Computed values

According to r2SCAN, an N dangling bond + H, backed by two Si, near the interface of Si3N4 on polar Al0.25Ga0.75N faces (Al0.25Ga0.75N(0001) metal face/a-Si3N4 interface 1, 5.4 Å into the Si3N4) (remark: one site in one model; a lower structure may be missing; the defect moves or rebonds away from this site; not checked against measurements) has a binding energy (positive if bound) relative to interstitial H 5.7 Å into the amorphous Si3N4 (Fermi level at the CBM of Al0.25Ga0.75N) of 0.25 eV. According to harmonic transition-state theory on optB88-vdW//rev-vdW-DF2, the reaction Al(CH3)2Cl* → Al(CH3)Cl* + CH3* on Al-terminated RuAl(100) precovered with 1.9 PF3 per nm² (surface cell area 1.07 nm²) (remark: the same calculation in rev-vdW-DF2 missed its lab check on clean surfaces' barriers; the surface itself rearranges; may be too fast, as any rise to the separated fragments isn't counted) has a log10 of the reaction probability per collision from the gas (300 °C, if the layer doesn't block it) of 0.0.